Simulation summary

crystal, case, method, remark, "ε(+4/+3) − E_VBM, a-In3GaZn2O8 [eV]", "ε(+3/0) − E_VBM, a-In3GaZn2O8 [eV]"
defect complex of N_O and H near the interface of amorphous HfO2 on amorphous In3GaZn2O8, 6.4 Å into the amorphous In3GaZn2O8 from interface 1, TASK, one site in one model; the glass itself may hold the carrier; the passivant doesn't stay bonded at the defect; includes a wider rearrangement of the stack; the same calculation in HSE06 missed its lab check, 0.76, 0.52